Calculated properties

rev-vdW-DF2 gives an adlayer of NO on Co/Si-terminated CoSi2(110) (1.21 nm² cell) (remark: not checked against measurements; a forced packing, past saturation) an integral adsorption energy per adsorbate at 12.4 nm⁻² (negative if bound) of -1.70 eV.
optB88-vdW//rev-vdW-DF2 gives an adlayer of AlF on Ru(0001) (1.02 nm² cell) (remark: not checked against measurements; at best metastable in rev-vdW-DF2; lies above a mixture of thinner and denser layers in rev-vdW-DF2) an integral adsorption energy per adsorbate at 12.8 nm⁻² (negative if bound) of -2.96 eV.
rev-vdW-DF2 gives C6H6 adsorbed on Mo(111) (cell cross-section 1.55 nm^2) (remark: not checked against measurements) an integral adsorption energy per adsorbate at 0.6 nm⁻² (negative if bound) of -1.93 eV, an integral adsorption energy per adsorbate at 1.3 nm⁻² (negative if bound) of -1.97 eV, an integral adsorption energy per adsorbate at 1.9 nm⁻² (negative if bound) of -2.02 eV and an integral adsorption energy per adsorbate at 2.6 nm⁻² (negative if bound) of -1.64 eV.
optB88-vdW//rev-vdW-DF2 predicts that an adlayer of chd on Ir(111) (1.03 nm² cell, chd: 1,3-cyclohexadiene) (remark: not checked against measurements; at best metastable in rev-vdW-DF2; a forced packing, past saturation) has an integral adsorption energy per adsorbate at 3.9 nm⁻² (negative if bound) of -1.24 eV.